DFT results

| Compound | Case | Method | Remark | Result |
|---|---|---|---|---|
| adsorbed CH3CHC on N/Ti-terminated TiN(100) | - | optB88-vdW//rev-vdW-DF2 | the same calculation in rev-vdW-DF2 missed its lab check | E_f (vs. CH4(g), H2(g)) 3.71 eV |
| Rh(211) with adsorbed P2 | - | rev-vdW-DF2 | this method missed its lab check; a pose with a barely broken bond is lower; some starts fell apart, so it may be short-lived | E_f (vs. PH3(g), H2(g)) -4.38 eV |
| an O vacancy near the interface of SiO2 on 4H-SiC(1-100) | 5.5 Å into the amorphous SiO2 from interface 2, at a site bonded to 2 Si, Fermi level at the VBM of 4H-SiC, against O2 molecules | HISS | one site in one model; not checked against measurements | formation energy (q = +2) 4.18 eV; formation energy (q = +1) 5.62 eV; formation energy (q = 0) 5.85 eV |
| W(110) with adsorbed AlBr2 | - | rev-vdW-DF2 | this method missed its lab check; a bond is so stretched that an adsorbate may be little more than its pieces; some starts fell apart, so it may be short-lived | energy of formation from Al(s), HBr(g) and H2(g) -4.32 eV |